Calculated properties

LaMo2SiGeC in P4mm | DFT-r2SCAN | formation energy: -0.51 eV atom⁻¹
UCoP2 in I4/mmm | PET-OMat-S (machine-learned potential) | formation energy: -0.84 eV atom⁻¹